LiLaH2O (Pnma, #62) by r²SCAN → net magnetic moment 0.00 μB per atom
CrB-type HfAl (Cmcm, #63) by r²SCAN → density 9.11 g/cm³, energy above competing phases 20 meV/atom, cohesive energy 5.47 eV/atom, states at Fermi level 0.51 per eV per atom [lab value: density = 9.07 g/cm³ (Bf type, powder, X-ray density from cell)]
Ta7O13N3 (R3m, #160), (02-21) slab by r²SCAN (remark: may be polar) → surface energy 1.04 J/m²
Li16Ca8Si7O28(O2)2 (I-42m, #121), (112) slab by r²SCAN → surface energy 1.01 J/m²
K2TiO2(O2) (C2/c, #15) by HSE → formation energy -2.12 eV per atom
Th5Au2Bi (I4/mcm) by r2SCAN+rVV10 → volume 28.7 Å³ per atom
Sc2HfO5 (scandium hafnium oxide) (C2/c, #15) by r²SCAN → volume 12.3 Å³ per atom
TaMo7Ge16 (tantalum molybdenum germanide) (I4/mmm, #139) by r²SCAN → net magnetic moment 0.00 μB per atom
Co3Mn4O14 (Cc) by r2SCAN+U+rVV10 → density 4.61 g/cm³, energy above competing phases 143 meV/atom
scheelite-type LuAsO4, (112) slab by r²SCAN → surface energy 1.18 J/m²
Na2BiS2 (P-1) by HSE → theoretical band gap 1.79 eV
MoNi6Si (molybdenum nickel silicide) (Fm-3m, #225) by r²SCAN → density 8.91 g/cm³, energy above competing phases 136 meV/atom, cohesive energy 4.89 eV/atom, states at Fermi level 0.67 per eV per atom